First-principles data

formula, system, method, remark, result
a-HfO2 slab with 6.7 surface OH per nm², "reaction [C8H17S]* + Hf(NMe2)4 → NMe2* + [C8H17S]Hf(NMe2)3 (Hf(NMe2)4 = tetrakis(dimethylamido)hafnium) at a full inhibitor layer of 1-octanethiol (bound by OctSH + OH* → C8H17S* + H2O; 4.2 per nm²), less one molecule per cell,, 1.19 nm² supercell", r²SCAN+rVV10, "not checked against measurements; from a constrained structure, not a true saddle; one patch of a glass that a learned potential made; the products lie above the transition state", ETS − E(separated reactants) -0.17 eV
clean TiN(100) surface, "reaction Cu(dmap)2 → Cu(dmap)* + dmap* (Cu(dmap)2 = bis(1-dimethylamino-2-propoxo)copper), 1.78 nm² supercell", rev-vdW-DF2//r²SCAN+rVV10, r2SCAN+rVV10 missed its lab check on barriers; a higher saddle may lie on the way; a lower path may exist; a structure isn't fully relaxed; the adsorbed molecule has a nearly broken bond, ΔE‡ (from the adsorbed state) 0.66 eV